Calculated properties

PBE+rVV10L gives Na2AuScF6 [Fm-3m] a CBM effective mass of 0.60 m₀. Experiment gives unstrained V3Re (A15, Pm-3n) a band gap of 0 eV (a metal, no gap). GGA-PBEsol gives V3Re [P4/mmm] (on the lattice of Mo3Re) a theoretical band gap of 0.00 eV. GGA-PBEsol predicts that KBiF4 [Cmmm] (in the unit cell of AgBiF4) has an average nearest-neighbor distance of 2.256 Å and an avg. NN distance at the K site (6 neighbors) of 2.465 Å. LAK predicts that LiCaAlSb2 [Pmmm] (remark: doubtful) has a N(E) within ~0.2 eV of EF of 0.388 states/eV per atom.